Simulation summary

Q: What does PET-MAD-S 1.6 (machine-learned potential) give for Hf6PtSn (R-3)?
A: The energy relative to the P-3 order is 13.23 meV/atom.